Computed values

1. trigonal AlGaP₂ [P3m1, trigonal]: DFT (PBE) lattice constant a 3.884 Å, lattice constant c 12.77 Å, density 3.158 g/cm³, mean distance to the nearest neighbour 2.381 Å, shortest distance from Al to its first shell of neighbours 2.379 Å, longest distance from Al to its first shell of neighbours 2.391 Å
2. Sn4C9Si3 [P3m1]: r2SCAN meta-GGA volume 13.2 Å³ per atom
3. MnWO4 [P2/c], +4.5% biaxial strain in the (100) plane, other dimensions held: DFT (PBEsol) mean distance to the nearest neighbour 1.906 Å, shortest distance from W to its first shell of neighbours 1.808 Å, longest distance from W to its first shell of neighbours 2.177 Å
4. orthorhombic Ni₃Sb [Pmmn, orthorhombic], uniaxially strained by -2% along [001]: PET-OMAD-S (machine-learned potential) energy relative to the unstrained cell 2.393 meV/atom, uniaxial stress, positive in tension -2.997 GPa
5. orthorhombic TiVNbHfO₈ [Pmmm, orthorhombic]: HSE06 hybrid DFT largest spin moment on one atom 1.417 μB
6. GaInAsSb [R3m]: DFT-LDA lowest optical phonon at the zone centre (negative if imaginary) 42.34 cm⁻¹
7. CsGaO2 [Fd-3m], at 10 GPa: HSE06@PBE calculated band gap 5.61 eV
8. hexagonal ReMo₂NbS₈ [P6̄m2, hexagonal]: DFT-LDA energy of formation -1.14 eV per atom